Compound & Symmetry & Theory & Lattice constant a [Å] & Lattice constant c [Å] \\
\hline
V4InAlC2 & P-6m2 & r2SCAN & 2.949 & 13.33 \\
ZnTe & P6_422 & HSE06 & 4.313 & 9.730 \\